| compound | space group | functional | density [g cm⁻³] | decomposition energy ΔE_d (compound minus competing phases) [meV per atom] | E_coh [eV atom⁻¹] |
|---|---|---|---|---|---|
| Co2Sn3S3 | R-3 | r2SCAN | 6.29 | -15 | 3.91 |